DFT results

F$_6$K$_2$Pb in P$\bar{3}$m1 by r2SCAN+rVV10 -> mean electron mass 0.95 m_e
PrNiH3 in Cmcm, (100) surface, no spin by r²SCAN -> surface energy 1.10 J/m2
GaSb with 10% AlSb, doped with 10^18.5 cm⁻³ Zn, grown at 700 °C with anion share 1 by VASP (PBEsol with hybrid band edges) (remark: in holes, at the solubility limit) -> log10 of the doping limit per cm³ 20.45
Eu$_2$H$_2$N in P$\bar{3}$m1, face: (0 0 1) by a learned potential, on slabs that it relaxed and DFT didn't -> mean surface energy of the equilibrium shape, from slabs that a learned potential relaxed and DFT didn't 0.56 J/m², share of the equilibrium shape on its main form of face, from slabs that a learned potential relaxed and DFT didn't 74 %, flatness of the equilibrium shape, from slabs that a learned potential relaxed and DFT didn't 1.32, elongation of the equilibrium shape, from slabs that a learned potential relaxed and DFT didn't 1, sphericity of the equilibrium shape, from slabs that a learned potential relaxed and DFT didn't 0.84, share of the equilibrium shape on {001}, from slabs that a learned potential relaxed and DFT didn't 26 %